Crystal & Symmetry & Case & Functional & Result \\
\hline
CsK$_{3}$AcBi$_{3}$S$_{8}$ & R$\bar{3}$m, #166 & - & r²SCAN+rVV10 & formation energy -1.22 eV per atom \\
V$_{2}$Mo$_{4}$N$_{7}$ & P6$_{3}$mc, #186 & - & r²SCAN & average volume per atom 9.4 Å^3/atom \\
RbSc$_{4}$S$_{6}$ & P2$_{1}$/m, #11 & - & r²SCAN & specific surface energy of the easiest face in its most favourable termination 0.28 J/m2; work function ϕ of the energetically favoured termination of the easiest-to-form crystal face 0.90 eV \\
Ti$_{4}$Cu$_{2}$O(1 1 1) surface & Fd$\bar{3}$m, #227 & - & r²SCAN & surface energy 2.09 J/m2 \\
NaLi$_{3}$TiTeSe$_{3}$ & P2$_{1}$2$_{1}$2$_{1}$, #19 & - & the study of doping limits (r²SCAN+rVV10, against HSE06's band edges) & E$_{C}$ − E$_{F}$ at the n-type doping limit 0.66 eV; p-type Fermi-level pinning energy above the valence-band maximum 1.01 eV; lower of the two doping limits, each measured into the gap from its band edge 0.66 eV \\
Y$_{2}$WO$_{6}$ & C2/c, #15 & - & HSE & theoretical direct gap E$_{g}$^dir 4.19 eV; theoretical E$_{g}$^SOC 4.06 eV \\
Ba2Y2Bi3 & R-3m & - & r²SCAN+rVV10 & G 12 GPa; modulus of elasticity in tension 31 GPa \\
TiNiRh$_{2}$(0 1 0) surface & Cmcm, #63 & - & r²SCAN & surface energy 2.35 J/m2 \\
B$_{2}$ONH & Pnma, #62 & - & r²SCAN+rVV10 & formation energy -1.38 eV per atom \\
NiRhAs & P4/nmm, #129 & - & rev-vdW-DF2 & formation energy -0.38 eV per atom \\
Ti$_{2}$SiC MAX phase & - & - & r²SCAN+rVV10 & formation energy -0.89 eV per atom \\
PdSe & P4$_{2}$/mbc, #135 & - & r²SCAN & bulk modulus 104 GPa \\
Ba4Sr3O2(O2)5 & C2/c & - & HSE & magnetic moment 0.00 Bohr magnetons per atom \\
KNaTh$_{2}$Mg$_{4}$P$_{4}$N$_{2}$ & P4mm, #99 & - & HSE & theoretical direct gap E$_{g}$^dir 2.05 eV \\
cubic SrVO$_{3}$ & Pm$\bar{3}$m, #221 & neutral v$_\text{O}$ center, O-rich limit & r²SCAN & formation enthalpy 4.46 eV \\
LiBaSrBiSe & P6$_{3}$mc, #186 & - & r²SCAN & average volume per atom 32.3 Å^3/atom \\